First-principles data

Formula, System, Functional, Remark, Isotropic component of the ¹⁷⁷Hf hyperfine tensor [MHz], ¹⁷⁷Hf anisotropic hyperfine parameter b (A∥ = a + 2b) [MHz]
ferroelectric orthorhombic HfO₂, "pair made of substitutional Sc on the Hf site and an interstitial H atom (Sc(Hf)–Hᵢ), charge -1, spin 1/2, about C1 symmetry, nucleus: Hf with 7 O at 2.05 to 2.30 Å and 1 H at 2.32 Å, 2.32 Å from the atom with the most spin", DD-PBE0 on HSE06 geometries, "hardly checked against measurements for such a metal; this charge is never the stable one; the electron may be partly the host's own; the orbital term is left out, and may be large; the isotropic part lacks core polarization", -8.94, 3.11